Calculated properties

Within EAM (force field), FePd5 (R32, No. 155) is found to have a polycrystalline shear modulus in the Voigt-Reuss-Hill approximation of 52.77 GPa, a Hill-averaged Young's modulus of 145.2 GPa, a stiffness matrix element C11 of 285.8 GPa, a stiffness matrix element C12 of 177.1 GPa, a stiffness matrix element C13 of 133.2 GPa and a stiffness matrix element C33 of 291.8 GPa.
Within PET-OMat-S (machine-learned potential), O6PbTeZn (P312, No. 149) is found to have a polycrystalline shear modulus in the Voigt-Reuss-Hill approximation of 59.53 GPa, a Hill-averaged Young's modulus of 151.8 GPa, a stiffness matrix element C11 of 208.7 GPa, a stiffness matrix element C12 of 91.58 GPa, a stiffness matrix element C13 of 69.24 GPa and a stiffness matrix element C33 of 152.8 GPa.
B2MgSe4 (I4/m, No. 87) was studied in SevenNet-l3i5 (machine-learned potential), where its polycrystalline shear modulus in the Voigt-Reuss-Hill approximation equals 18.42 GPa, its Hill-averaged Young's modulus equals 42.29 GPa, its stiffness matrix element C11 equals 32.57 GPa, its stiffness matrix element C12 equals 9.81 GPa, its stiffness matrix element C13 equals 3.07 GPa and its stiffness matrix element C33 equals 98.46 GPa.
CaMoN2 (Pmmn, No. 59) was studied in PET-OMat-S (machine-learned potential), where its polycrystalline shear modulus in the Voigt-Reuss-Hill approximation equals 88.08 GPa, its Hill-averaged Young's modulus equals 221.2 GPa, its Voigt-Reuss-Hill Poisson ratio ν_VRH equals 0.256, its polycrystalline longitudinal sound velocity equals 7.113 km/s, its S-wave velocity of the polycrystalline material equals 4.075 km/s and its Debye temperature Θ_D from the average sound velocity equals 575.6 K.